NbNO (C2/m) by mBJ => hole effective mass m<sub>h</sub>* harmonically averaged over directions 1.368 mₑ
Ta<sub>6</sub>Mo<sub>5</sub>Co (Immm), neutral C in an interstitial position (C<sub>i</sub>), 24-atom cell, from the pure elements by SevenNet-l3i5 (machine-learned potential) => E<sub>form</sub> -0.3 eV
Ni<sub>3</sub>Ag<sub>3</sub>Al<sub>2</sub> (Pmm2) by HSE06 hybrid DFT => DOS within ~0.4 eV of E<sub>F</sub> 0.352 states/eV per atom
CaCdPH(11-20) (P6<sub>3</sub>mc), 4.2 Å film by HSE06 hybrid DFT => calculated energy band gap 2.8 eV
Mn2TiSe4 (Cm), (010) surface, 7.0 Å film by r2SCAN meta-GGA => conduction band minimum below the vacuum level 4.7 eV
Ca<sub>3</sub>WN<sub>3</sub> (P6<sub>3</sub>/m), O dopant on a N site (O<sub>N</sub>), 1 in 12 by r2SCAN+rVV10 (remark: doubtful: it includes the strain energy of another functional's geometry) => substitution energy E<sub>sub</sub> -2.0 eV
AgIn<sub>5</sub> (I4/mcm), Pb dopant on an In site (Pb<sub>In</sub>) (9-fold site), 1 in 20 by DFT-LDA (remark: doubtful: it includes the strain energy of another functional's geometry) => substitution energy E<sub>sub</sub> 0.2 eV
TaMoS<sub>4</sub> (Pc), 2D form, 1 layer by HSE06+D3(BJ) => calculated energy band gap 0.0 eV
Ti2V3Si4 (P21/c), (100) surface, 12.1 Å film by r2SCAN meta-GGA => average nearest-neighbor distance 2.423 Å, height difference between the highest and lowest nuclei in the film 11.13 Å, shortest interatomic distance 2.318 Å
LiMgCl<sub>2</sub>Br (P2<sub>1</sub>/m), neutral vacant Li site (Va<sub>Li</sub>), 30-atom cell by SCAN+rVV10 => net spin magnetisation per cell 0.999 μ_B, maximum local spin moment 0.221 μ_B
MgPSe<sub>3</sub> (R-3), 2D form, 1 layer by HSEsol => calculated E<sub>g</sub>^dir 3.007 eV
Zr4Ag4Si3Ge5 (I4mm) by r2SCAN meta-GGA => V/N 18 Å³/atom
Sc<sub>5</sub>Ir<sub>4</sub>In (P4/mmm) by PET-OMat-S (machine-learned potential) => formation energy per atom -0.9 eV per atom
Y<sub>3</sub>Sc<sub>4</sub>N<sub>7</sub> (Imm2), C dopant on a N site (C<sub>N</sub>) (site 3 of 7), 1 in 14 by HSE06 hybrid DFT (remark: doubtful: it includes the strain energy of another functional's geometry) => substitution energy E<sub>sub</sub> 4.4 eV
GeBiTe3 (P21/m) by r2SCAN meta-GGA => calculated energy band gap 0.0 eV
Pd<sub>6</sub>AgBi (P4/mmm) by r2SCAN+SOC => DOS within ~0.4 eV of E<sub>F</sub> 0.734 states/eV per atom